With HSE06 (partly with r2SCAN force constants) + T-matrix and Boltzmann transport, we obtain for an interstitial Cl atom (Cl$_\text{i}$) in diamond (C) (defect charge -1, concentration 1e20 cm⁻³, carrier-phonon scattering not included) (remark: the same calculation in r2SCAN missed its lab check on dopants that give free carriers; from a small supercell, whose images affect the defect strongly) a k$_{L}$ (T = 300 K, boundary scattering length 20 nm) of 60.2 W/m-K, a k$_{L}$ (T = 300 K, boundary scattering length 100 nm) of 152 W/m-K and a k$_{L}$ (T = 300 K, boundary scattering length 1000 nm) of 291 W/m-K.
With ωB97X-D3(BJ), we obtain for the transition state (Al(CH$_{3}$)$_{3}$ + SiH(OSiH$_{3}$)$_{3}$ → Al(Si(OSiH$_{3}$)$_{3}$)(CH$_{3}$)$_{2}$ + CH$_{4}$, gas phase) (singlet path; second reactant: a molecular model of a hydride; surface modeled: silica) a magnitude of the imaginary vibrational frequency of 1375 cm⁻¹, an Al–H bond length (additional bond between the reactants) of 1.65 angstrom, a Mayer bond order of the additional Al–H bond between the two reactants of 0.28 and a Hirshfeld charge of the first reactant fragment of 0.05 e.
Calculations on the surface reaction CoH(ads) + H(ads) → Co(ads) + H$_{2}$(ads) on CoAl(110), Al/Co-terminated with optB88-vdW//rev-vdW-DF2 (remark: this method puts whole depositions too far uphill; the program warned about an electronic state) yield a reaction energy with each species adsorbed separately of 0.92 eV.
With rev-vdW-DF2, we obtain for CNH* dissociation into CN* + H* on ScSi(010) (Sc/Si termination, c < a < b setting) (remark: not checked against measurements; the program warned about an electronic state) a reaction energy with each species adsorbed separately of -0.58 eV.